According to LDA, an isolated sheet of tetragonal CoSe (space group #129) (layer count 2) (remark: doubtful: the average over energy may be far from the value at the Fermi level itself, and can even change the other way) has a density of states within about 0.2 eV of the Fermi energy of 1.154 states/eV per atom.
According to AM05, rhombohedral GeSb2Se4 (space group #160) (remark: doubtful: it includes the strain energy of another functional's geometry) has a formation energy of -0.3 eV atom⁻¹.
According to HSE06@PBE, a (110) slab of zincblende AlAs (space group #216) (16.2 Å thick film) has a theoretical E_gap of 1.7 eV. As measured, bulk AlAs (F-43m) has a band gap of 2.15 eV (300 K).
According to PBE+D3(BJ), Bi substituting for Te (site 2 of 4) in TiPtSe2Te2 (space group P3m1) (8.33% Bi) (remark: doubtful) has a c of 22.18 Å.
At the HSE06@PBE level, an isolated sheet of 3R-MoSe2 (layer count 2) (remark: doubtful) shows an electron affinity χ of 3.5 eV.
At the PBE+D3 level, a (110) slab of orthorhombic CuSn4 (space group #68) (8.3 Å thick film) (remark: doubtful: it includes the strain energy of another functional's geometry) shows a specific surface energy of 0.7 J/m2.
At the PBE+D3(BJ) level, Ge(N) (site 2 of 4) in α-Si3N4 (on 1 of 16 sublattice sites) (remark: doubtful: it includes the strain energy of another functional's geometry) shows a ΔE_sub of 6.9 eV.
At the GGA-PBEsol level, trigonal GaAl2As3 (space group #156) shows an a of 4.022 Å and a c of 9.846 Å.